RhLiNa2H4 in Cmcm, orthorhombic by DFT (r2SCAN) → computed energy band gap 0.92 eV
Al6MoTi in P4/mmm, tetragonal by DFT (PBEsol) → density 4.21 g/cm³, decomposition energy ΔEd (compound minus competing phases) 4 meV per atom, density of states at the Fermi energy 0.35 per eV per atom
HfCa2O4 in Pbam, orthorhombic by hybrid DFT (HSE06) → computed Eg (direct) 5.48 eV, computed band gap with SOC 5.47 eV
Zn16Si16Sb31N in C2, monoclinic, (110) surface plane by DFT (r2SCAN) (remark: may be polar) → specific surface energy 0.65 J/m2
GaMg2PN4 in Pmn2_1, orthorhombic by hybrid DFT (HSE06) → total magnetic moment per atom 0.00 μB/atom
BaYCl5 in C2/c, (11-1) surface by DFT (r2SCAN) → specific surface energy 0.23 J/m2
Zn3Mg2 in R-3m, rhombohedral by DFT (r2SCAN) → total magnetic moment per atom 0.00 μB/atom
CuPSe in Pnma, orthorhombic by DFT (r2SCAN) → total magnetic moment per atom 0.00 μB/atom